When a Ga atom (neighbours O at 1.87, 1.91, 1.96, 1.97 and 1.99 Å; nearest metal Ga at 2.87 Å; 6.83 Å from the defect) at an O vacancy holding two H (charge +1; as one H on metal and a hydroxyl; the missing O was bonded to 3 Ga; nearest metals Ga at 2.0 Å, Ga at 2.2 Å, Ga at 2.6 Å, Ga at 2.7 Å and Ga at 2.9 Å) in amorphous Ga2O3 (a-Ga2O3) is calculated with HSE06 on r²SCAN geometries (remark: not checked against measurements; a learned potential made the glass; this method's Ga and In couplings were 30 to 70% too small in two measured radicals; the isotropic part lacks core polarization; this form is never the stable one in HSE06), the isotropic ⁶⁹Ga hyperfine interaction A_iso is 72.7 MHz, the ⁶⁹Ga hyperfine tensor principal component with the smallest absolute value is 70.6 MHz, the ⁶⁹Ga hyperfine principal value (intermediate in magnitude) is 70.7 MHz and the largest-magnitude principal value of the ⁶⁹Ga hyperfine tensor is 76.7 MHz.
When a Ga atom (neighbours O at 1.87, 1.88 and 1.97 Å; nearest metal Zn at 3.06 Å; 1.84 Å from the defect) with the most spin in its sphere at an O vacancy (charge +1; the missing O was bonded to 1 In, 1 Ga and 2 Zn; nearest metals Ga at 1.8 Å, Zn at 1.9 Å, In at 2.5 Å, Zn at 2.8 Å and Ga at 3.6 Å) in a-InGaZnO4 obtained at a quenching rate of 3 K ps⁻¹ is calculated with DFT-r2SCAN (remark: not checked against measurements; a learned potential made the glass; it may ionize in a larger cell; this method's Ga and In couplings were 30 to 70% too small in two measured radicals; the isotropic part lacks core polarization; this form is never the stable one in HSE06), the isotropic ⁶⁹Ga hyperfine interaction A_iso is 2435 MHz, the ⁶⁹Ga hyperfine tensor principal component with the smallest absolute value is 2380 MHz, the ⁶⁹Ga hyperfine principal value (intermediate in magnitude) is 2381 MHz and the largest-magnitude principal value of the ⁶⁹Ga hyperfine tensor is 2544 MHz.